Computed values

Calculations on N on O's site near the interface of amorphous SiO2 on amorphous InGaZnO4 (1.3 Å into the amorphous InGaZnO4 from interface 1, at a site bonded to 1 Ga + 2 In) with HSE06 (remark: one site in one model; a metastable level; the glass itself may hold the carrier; includes a wider rearrangement of the stack; a lower state of another sort isn't counted; not converged with the cell's size; an unsure charge correction; this method missed its lab check) yield an E(+5/+4) − EV, with EV of amorphous InGaZnO4 of 2.00 eV, a thermodynamic transition level (+5/+4), energy below the conduction band minimum of amorphous InGaZnO4 of 0.62 eV, an E(+5/+4) − EV, with EV of amorphous SiO2 of 2.38 eV and a thermodynamic transition level (+5/+4), energy below the conduction band minimum of amorphous SiO2 of 5.10 eV.

Calculations on O_i point defect near the interface of a-HfO2 on a-InGaZnO4 (a-HfO2 side, 5.5 Å from interface 2, nearest neighbors 2 Hf and 1 O (q = +2), 3 Hf (q = -2)) with HSE06 (remark: one site in one model; a metastable level; not converged with the cell's size; its depth differs with its charge; this method missed its lab check) yield an E(-1/-2) − EV, with EV of amorphous InGaZnO4 of 1.88 eV, a thermodynamic transition level (-1/-2), energy below the conduction band minimum of amorphous InGaZnO4 of 0.74 eV, an E(-1/-2) − EV, with EV of amorphous HfO2 of 1.50 eV and a thermodynamic transition level (-1/-2), energy below the conduction band minimum of amorphous HfO2 of 4.06 eV.

Calculations on interstitial O near the interface of amorphous Al2O3 on amorphous InGaZnO4 (6.0 Å into the amorphous InGaZnO4 from interface 2, bonded to 2 O at charge +2, bonded to 1 Ga + 3 In + 1 Zn at charge -2) with r2SCAN (remark: one site in one model; a metastable level in HSE06; the glass itself may hold the carrier; the defect moves or rebonds away from this site; the same calculation in HSE06 missed its lab check) yield an E(0/-1) − EV, with EV of amorphous InGaZnO4 of 1.16 eV.